{"formula": "clean (10-10)-oriented AlN surface", "case": "surface N atom (bonded to 2 Al, and to Mo of the adsorbate; 0.2 Å above the adsorbate-free surface's top heavy atom) beside reacted MoF6 (split into F4Mo (on Al and N) and 2 × F (on Al)), adsorbed at an areal density of 1.08/nm²", "xc": "r2SCAN+rVV10", "remark": "other products may be lower", "shortest N-Al bond distance [Å]": 1.99, "largest bonded N–Al distance [Å]": 2.13, "r(N_surf–Mo_ads) [Å]": 1.75}